Calculated properties

ordered LiTa0.5Nb0.5O3 in R3, (11-20) in-plane biaxial strain of -2.25% / LAK / calculated smallest direct gap 4.232 eV
ordered Si0.5Sn0.5 in C2/m / r2SCAN / density 4.521 g/cm³ / mean distance to the nearest neighbour 2.481 Å / lattice constant a 13.97 Å / lattice constant b 4.255 Å / lattice constant c 7.354 Å / β of the conventional cell 99.38 °
MnPd in P4/mmm / LAK (remark: doubtful: it relaxed to a cell whose proportions differ from the given one's by over 8%) / calculated band gap 0.0 eV
Rh5CrSc2B2 in P4/mbm / PBE / net moment 0.3 μB/atom